r2SCAN meta-GGA gives CSi4 (R-3m) an electronic density of states near the Fermi level (within about 0.2 eV) of 0.113 states/eV per atom.